Calculated properties

r2SCAN gives NaYIrH6 (space group F-43m, No. 216) (remark: the crystal is unstable) a decomposition energy per H2 released of 0.03 eV per molecule.

r2SCAN gives SrCaRuH6 (space group F-43m, No. 216) (remark: the crystal is unstable) a decomposition energy per H2 released of 2.03 eV per molecule.